When Au2P2S6 (C2/m) is calculated with r2SCAN+rVV10, the geometric thickness of one layer (without vdW radii) is 3.64 Å, the interlayer spacing in the crystal is 6.55 Å and the shortest interlayer contact distance d_min is 3.53 Å. When TaSe2 (P6_3mc) is calculated with r2SCAN+rVV10, the geometric thickness of one layer (without vdW radii) is 3.33 Å, the relaxation strain of the exfoliated layer is 0.0 %, the interlayer spacing in the crystal is 6.47 Å and the shortest interlayer contact distance d_min is 3.71 Å. We ran r2SCAN+rVV10 on Nb3Br8 (R-3m) and found that its geometric thickness of one layer (without vdW radii) is 3.75 Å, its relaxation strain of the exfoliated layer is 0.0 %, its interlayer spacing in the crystal is 6.52 Å and its shortest interlayer contact distance d_min is 3.66 Å. When ordered HfSe1.5S0.5 (Pmn2_1) is calculated with r2SCAN+rVV10, the geometric thickness of one layer (without vdW radii) is 3.16 Å, the relaxation strain of the exfoliated layer is 0.0 %, the interlayer spacing in the crystal is 6.23 Å and the shortest interlayer contact distance d_min is 3.75 Å. We ran r2SCAN+rVV10 on HgPF6I (P1) and found that its geometric thickness of one layer (without vdW radii) is 4.89 Å, its interlayer spacing in the crystal is 6.27 Å and its shortest interlayer contact distance d_min is 3.12 Å. When Cu2RhBa2 (R-3m) is calculated with r2SCAN+rVV10, the geometric thickness of one layer (without vdW radii) is 4.95 Å, the relaxation strain of the exfoliated layer is 0.6 %, the interlayer spacing in the crystal is 9.29 Å and the shortest interlayer contact distance d_min is 4.24 Å. When Rb7FrO3 (P3m1) is calculated with r2SCAN+rVV10, the geometric thickness of one layer (without vdW radii) is 3.13 Å, the relaxation strain of the exfoliated layer is 1.6 %, the interlayer spacing in the crystal is 7.79 Å and the shortest interlayer contact distance d_min is 5.14 Å. When PdMnTe4 (P2/m) is calculated with r2SCAN+rVV10, the geometric thickness of one layer (without vdW radii) is 3.06 Å, the interlayer spacing in the crystal is 5.51 Å and the shortest interlayer contact distance d_min is 3.45 Å. When AuInS2 (Ibam) is calculated with r2SCAN+rVV10, the geometric thickness of one layer (without vdW radii) is 2.79 Å, the interlayer spacing in the crystal is 4.42 Å and the shortest interlayer contact distance d_min is 3.38 Å. When FeNi2Se6 (C2/m) is calculated with r2SCAN+rVV10, the geometric thickness of one layer (without vdW radii) is 2.68 Å, the interlayer spacing in the crystal is 5.13 Å and the shortest interlayer contact distance d_min is 3.26 Å. When BN (P6_3/mmc) is calculated with r2SCAN+rVV10, the geometric thickness of one layer (without vdW radii) is 0 Å, the relaxation strain of the exfoliated layer is 0.0 %, the interlayer spacing in the crystal is 3.26 Å and the shortest interlayer contact distance d_min is 3.26 Å. When RhPd2Se6 (C2/m) is calculated with r2SCAN+rVV10, the geometric thickness of one layer (without vdW radii) is 2.78 Å, the interlayer spacing in the crystal is 5.40 Å and the shortest interlayer contact distance d_min is 3.10 Å. When ScP2S6 (R3) is calculated with r2SCAN+rVV10, the geometric thickness of one layer (without vdW radii) is 3.33 Å, the relaxation strain of the exfoliated layer is 0.0 %, the interlayer spacing in the crystal is 6.38 Å and the shortest interlayer contact distance d_min is 3.66 Å. When Zr2NbSe6 (C2/m) is calculated with r2SCAN+rVV10, the geometric thickness of one layer (without vdW radii) is 3.23 Å, the relaxation strain of the exfoliated layer is 0.0 %, the interlayer spacing in the crystal is 6.36 Å and the shortest interlayer contact distance d_min is 3.76 Å. When CuNiBa (P2_1/m) is calculated with r2SCAN+rVV10, the geometric thickness of one layer (without vdW radii) is 4.83 Å, the interlayer spacing in the crystal is 8.94 Å and the shortest interlayer contact distance d_min is 5.01 Å. We ran r2SCAN+rVV10 on MoO3 (Pc) and found that its geometric thickness of one layer (without vdW radii) is 6.54 Å, its interlayer spacing in the crystal is 7.74 Å and its shortest interlayer contact distance d_min is 2.81 Å.